* Bi2GaInS6 in P-6m2, -1.5% uniaxial strain along [0001]: SevenNet-0 (machine-learned potential) volume 25.1 Å³ per atom